{"formula": "Pd₄TiZr₅", "sg": "P4/mmm", "xc": "r2SCAN", "colour CIELAB (L*)": 80, "colour CIELAB (a*)": 2, "colour CIELAB (b*)": 13, "colour CIELAB (C*)": 13}